We ran G0W0@ωB97X-D3(BJ)//ωB97X-D3(BJ) on gaseous MgH(OiPr) (name: hydrido(isopropoxo)magnesium) and found that its binding energy of occupied level 1 (counted from the highest, with levels of like energy grouped) is 9.7 eV. We ran G0W0@ωB97X-D3(BJ)//ωB97X-D3(BJ) on gaseous ZrClBr2 (name: dibromochlorozirconium) (remark: not checked against measurements) and found that its binding energy of occupied level 1 (counted from the highest, with levels of like energy grouped) is 8.1 eV, its binding energy of occupied level 2 (counted from the highest, with levels of like energy grouped) is 11.1 eV, its binding energy of occupied level 3 (counted from the highest, with levels of like energy grouped) is 11.5 eV, its binding energy of occupied level 4 (counted from the highest, with levels of like energy grouped) is 11.9 eV, its binding energy of occupied level 5 (counted from the highest, with levels of like energy grouped) is 12.5 eV and its binding energy of occupied level 6 (counted from the highest, with levels of like energy grouped) is 12.5 eV. We ran G0W0@ωB97X-D3(BJ)//ωB97X-D3(BJ) on gaseous Zn(NHtBu)2 (name: bis(tert-butylamido)zinc) and found that its binding energy of occupied level 1 (counted from the highest, with levels of like energy grouped) is 8.2 eV. We ran G0W0@ωB97X-D3(BJ)//ωB97X-D3(BJ) on gaseous WCl5(AsH3) (name: (arsine)pentachlorotungsten) (remark: not checked against measurements) and found that its binding energy of occupied level 1 (counted from the highest, with levels of like energy grouped) is 8.4 eV, its binding energy of occupied level 2 (counted from the highest, with levels of like energy grouped) is 10.7 eV, its binding energy of occupied level 3 (counted from the highest, with levels of like energy grouped) is 10.7 eV, its binding energy of occupied level 4 (counted from the highest, with levels of like energy grouped) is 11.2 eV, its binding energy of occupied level 5 (counted from the highest, with levels of like energy grouped) is 11.4 eV and its binding energy of occupied level 6 (counted from the highest, with levels of like energy grouped) is 11.5 eV. When gaseous Si(CF3)4 (name: tetrakis(trifluoromethyl)silane) is calculated with G0W0@ωB97X-D3(BJ)//ωB97X-D3(BJ), the binding energy of occupied level 1 (counted from the highest, with levels of like energy grouped) is 13.4 eV, the binding energy of occupied level 2 (counted from the highest, with levels of like energy grouped) is 16.0 eV, the binding energy of occupied level 3 (counted from the highest, with levels of like energy grouped) is 16.3 eV, the binding energy of occupied level 4 (counted from the highest, with levels of like energy grouped) is 16.5 eV, the binding energy of occupied level 5 (counted from the highest, with levels of like energy grouped) is 16.8 eV and the binding energy of occupied level 6 (counted from the highest, with levels of like energy grouped) is 17.6 eV. When gaseous Mo(PF3)3 (name: tris(trifluorophosphine)molybdenum) is calculated with G0W0@ωB97X-D3(BJ)//ωB97X-D3(BJ) (remark: not checked against measurements), the binding energy of occupied level 1 (counted from the highest, with levels of like energy grouped) is 8.7 eV, the binding energy of occupied level 2 (counted from the highest, with levels of like energy grouped) is 8.9 eV, the binding energy of occupied level 3 (counted from the highest, with levels of like energy grouped) is 12.7 eV, the binding energy of occupied level 4 (counted from the highest, with levels of like energy grouped) is 13.5 eV, the binding energy of occupied level 5 (counted from the highest, with levels of like energy grouped) is 15.3 eV and the binding energy of occupied level 6 (counted from the highest, with levels of like energy grouped) is 15.7 eV. When gaseous AlEtCl (name: chloro(ethyl)aluminium) is calculated with G0W0@ωB97X-D3(BJ)//ωB97X-D3(BJ) (remark: not checked against measurements), the binding energy of occupied level 1 (counted from the highest, with levels of like energy grouped) is 8.0 eV, the binding energy of occupied level 2 (counted from the highest, with levels of like energy grouped) is 10.5 eV, the binding energy of occupied level 3 (counted from the highest, with levels of like energy grouped) is 11.2 eV, the binding energy of occupied level 4 (counted from the highest, with levels of like energy grouped) is 11.8 eV, the binding energy of occupied level 5 (counted from the highest, with levels of like energy grouped) is 12.8 eV and the binding energy of occupied level 6 (counted from the highest, with levels of like energy grouped) is 13.2 eV. We ran G0W0@ωB97X-D3(BJ)//ωB97X-D3(BJ) on gaseous ZnO (name: zinc monoxide) (remark: spin-contaminated) and found that its binding energy of occupied level 1 (counted from the highest, with levels of like energy grouped) is 8.8 eV.